Simulation summary

When FeNi2Rh (#139) is calculated with r2SCAN, the average Bader charge of Fe is 0.60 e, the average Bader charge of Ni is -0.05 e and the average Bader charge of Rh is -0.50 e.